According to DD-RSH-CAM, La on Ba's site in Ba4MgSi2N6 (Fddd) (site 16g at 0.12 0.12 0.29) (remark: further charges may be stable) has a trap level E_t − E_v (1+/0) of 3.03 eV and a trap depth E_c − E_t (1+/0) of 0.02 eV.

According to HSE, P vacancy in Ag2Cd3P10 (R3m) (site 9b at 0.18 0.82 0.24) has a trap level E_t − E_v (1+/0) of 1.08 eV, a trap depth E_c − E_t (1+/0) of 0.45 eV, a trap level E_t − E_v (0/1−) of 1.19 eV and a trap depth E_c − E_t (0/1−) of 0.33 eV.